DFT results

tetragonal Cd1 Cu2 O2 Se2 Sr2 [I4/mmm] by PBEsol (remark: without LO-TO splitting) => highest-frequency Γ mode without LO–TO splitting 609 cm^-1
tetragonal BaN₂ (barium pernitride) [I4/mmm] by r²SCAN+D3(BJ) => theoretical band gap E_g 0.0 eV
LiLuS2 [I41/amd] by r²SCAN => ⟨ε_∞⟩ 5.604, static refractive index n(0) averaged over directions 2.367, birefringence (n_e − n_o) -0.052
monoclinic Cs3 Pd2 Rb1 Se4 [C2] by DD-PBE0 => theoretical band gap E_g 2.1 eV
cubic Al1 Cu1 Hf1 Ni1 [F4̄3m] by r²SCAN => density of states N(E) averaged over approximately E_F ± 0.2 eV 0.408 states/eV per atom, ⟨v_F⟩ 4.327 10⁵ m/s
NaGaSi [P63/mmc] by PBEsol => lowest zone-center optical phonon frequency (negative if imaginary) 47.50 cm^-1, direction-averaged lattice contribution to the thermal conductivity at 300 K 4.442 W/(m K), in-plane (⊥ c) lattice thermal conductivity at 300 K 6.127 W/(m K), c-axis component of the lattice thermal conductivity tensor at 300 K 1.072 W/(m K), mean phonon thermal conductivity κ_ph at 300 K, excluding phonon-isotope scattering 4.523 W/(m K)
HfZr2S2Se4 [P3m1] by HISS => theoretical minimum direct energy gap 2.064 eV
trigonal As1 In2 P1 [P3m1] by HSE06 => theoretical band gap E_g 0.8 eV